## gaseous W(OMe), name: methoxotungsten
r2SCAN-D4//ωB97X-D3(BJ) results
remark: a ground state's spin is unsure
electronic energy of the sextet state with respect to the quartet state: -0.33 eV

## gaseous W(NH2), name: amidotungsten
ωB97M-V//ωB97X-D3(BJ) results
remark: a ground state's spin is unsure
electronic energy of the sextet state with respect to the quartet state: 0.30 eV

## gaseous WHF⁻, quartet, anion of: fluorohydridotungsten
r2SCAN-D4//ωB97X-D3(BJ) results
remark: a ground state's spin is unsure
electronic energy of the sextet state with respect to the quartet state: -0.13 eV

## gaseous FeO(OH)2⁺, quartet, cation of: dihydroxooxoiron
PBE0-D3(BJ)//ωB97X-D3(BJ) results
remark: a ground state's spin is unsure
electronic energy of the sextet state with respect to the quartet state: 0.31 eV

## gaseous RuClBr2, name: dibromochlororuthenium
r2SCAN-D4//ωB97X-D3(BJ) results
electronic energy of the sextet state with respect to the quartet state: 0.27 eV
E$_{el}$(doublet) − E$_{el}$(quartet): 0.55 eV

## gaseous OsI3, name: osmium triiodide
ωB97M-V//ωB97X-D3(BJ) results
electronic energy of the sextet state with respect to the quartet state: 0.34 eV
E$_{el}$(doublet) − E$_{el}$(quartet): 0.54 eV

## gaseous NbH⁻, quartet, anion of: niobium monohydride
B2GP-PLYP-D3(BJ)//ωB97X-D3(BJ) results
remark: a ground state's spin is unsure; spin-contaminated
electronic energy of the sextet state with respect to the quartet state: 0.15 eV

## gaseous Cr(CO)2⁻, quartet, anion of: dicarbonylchromium
B2GP-PLYP-D3(BJ)//ωB97X-D3(BJ) results
remark: the sextet is spin-contaminated, so the true gap may differ much; a ground state's spin is unsure
electronic energy of the sextet state with respect to the quartet state: 0.00 eV

## gaseous FeI2(CO)⁺, quartet, rearranged, cation of: carbonyldiiodoiron
r2SCAN-D4//ωB97X-D3(BJ) results
electronic energy of the sextet state with respect to the quartet state: 0.21 eV

## gaseous MoCl2(NCMe)2⁻, quartet, anion of: bis(acetonitrile)dichloromolybdenum
ωB97M-V//ωB97X-D3(BJ) results
remark: a ground state's spin is unsure; the ion is at best metastable
electronic energy of the sextet state with respect to the quartet state: 0.07 eV

## gaseous FeI2(CO)2⁺, quartet, rearranged, cation of: dicarbonyldiiodoiron
r2SCAN-D4//ωB97X-D3(BJ) results
electronic energy of the sextet state with respect to the quartet state: 0.21 eV

## gaseous WS⁻, quartet, anion of: tungsten monosulfide
ωB97M-V//ωB97X-D3(BJ) results
remark: a ground state's spin is unsure
electronic energy of the sextet state with respect to the quartet state: 0.25 eV

## gaseous W(NMe2), name: (dimethylamido)tungsten
PBE0-D3(BJ)//ωB97X-D3(BJ) results
electronic energy of the sextet state with respect to the quartet state: 0.13 eV

## gaseous FeCpCl⁺, quartet, cation of: chloro(cyclopentadienyl)iron
PBE0-D3(BJ)//ωB97X-D3(BJ) results
remark: a ground state's spin is unsure
electronic energy of the sextet state with respect to the quartet state: -0.06 eV
E$_{el}$(doublet) − E$_{el}$(quartet): 0.53 eV

## gaseous ReH3⁻, quartet, anion of: rhenium trihydride
PBE0-D3(BJ)//ωB97X-D3(BJ) results
remark: the ion may have a lower form
electronic energy of the sextet state with respect to the quartet state: 0.08 eV

## gaseous RuBr3, name: ruthenium tribromide
B2GP-PLYP-D3(BJ)//ωB97X-D3(BJ) results
electronic energy of the sextet state with respect to the quartet state: 0.30 eV
E$_{el}$(doublet) − E$_{el}$(quartet): 0.49 eV

## gaseous W(N2)⁻, quartet, anion of: (dinitrogen)tungsten
B2GP-PLYP-D3(BJ)//ωB97X-D3(BJ) results
remark: a ground state's spin is unsure
electronic energy of the sextet state with respect to the quartet state: -0.01 eV

## gaseous OsCl, name: osmium monochloride
PBE0-D3(BJ)//ωB97X-D3(BJ) results
electronic energy of the sextet state with respect to the quartet state: 0.13 eV

## gaseous MnH(CO)4⁺, quartet, cation of: tetracarbonylhydridomanganese
r2SCAN-D4//ωB97X-D3(BJ) results
remark: a ground state's spin is unsure
electronic energy of the sextet state with respect to the quartet state: 0.97 eV
E$_{el}$(doublet) − E$_{el}$(quartet): -0.24 eV

## gaseous Nb(OEt)⁻, quartet, anion of: ethoxoniobium
r2SCAN-D4//ωB97X-D3(BJ) results
electronic energy of the sextet state with respect to the quartet state: 0.03 eV

## gaseous WCl2⁻, quartet, anion of: tungsten dichloride
B2GP-PLYP-D3(BJ)//ωB97X-D3(BJ) results
remark: a ground state's spin is unsure
electronic energy of the sextet state with respect to the quartet state: 0.02 eV

## gaseous OsF, name: osmium monofluoride
B2GP-PLYP-D3(BJ)//ωB97X-D3(BJ) results
electronic energy of the sextet state with respect to the quartet state: 0.17 eV

## gaseous RuI3, name: ruthenium triiodide
ωB97M-V//ωB97X-D3(BJ) results
electronic energy of the sextet state with respect to the quartet state: 0.26 eV
E$_{el}$(doublet) − E$_{el}$(quartet): 0.32 eV

## gaseous RuFCl3⁻, quartet, anion of: trichlorofluororuthenium
B2GP-PLYP-D3(BJ)//ωB97X-D3(BJ) results
electronic energy of the sextet state with respect to the quartet state: 0.40 eV

## gaseous MoF(NH2)⁻, quartet, anion of: amidofluoromolybdenum
ωB97M-V//ωB97X-D3(BJ) results
remark: a ground state's spin is unsure
electronic energy of the sextet state with respect to the quartet state: 0.29 eV

## gaseous WFCl⁻, quartet, anion of: chlorofluorotungsten
ωB97M-V//ωB97X-D3(BJ) results
remark: a ground state's spin is unsure
electronic energy of the sextet state with respect to the quartet state: 0.51 eV

## gaseous Mo(OH)2⁻, quartet, anion of: dihydroxomolybdenum
PBE0-D3(BJ)//ωB97X-D3(BJ) results
electronic energy of the sextet state with respect to the quartet state: 0.07 eV

## gaseous W(PF3)2⁺, quartet, cation of: bis(trifluorophosphine)tungsten
ωB97M-V//ωB97X-D3(BJ) results
remark: a ground state's spin is unsure
electronic energy of the sextet state with respect to the quartet state: 0.07 eV

## gaseous CoOCl⁺, quartet, cation of: chlorooxocobalt
ωB97M-V//ωB97X-D3(BJ) results
remark: a ground state's spin is unsure
electronic energy of the sextet state with respect to the quartet state: 0.06 eV

## gaseous Mo(allyl), name: (allyl)molybdenum
r2SCAN-D4//ωB97X-D3(BJ) results
electronic energy of the sextet state with respect to the quartet state: 0.25 eV

## gaseous CrBr2⁺, quartet, cation of: chromium dibromide
PBE0-D3(BJ)//ωB97X-D3(BJ) results
electronic energy of the sextet state with respect to the quartet state: 0.30 eV

## gaseous Mo(NCMe)2⁻, quartet, anion of: bis(acetonitrile)molybdenum
PBE0-D3(BJ)//ωB97X-D3(BJ) results
electronic energy of the sextet state with respect to the quartet state: 0.28 eV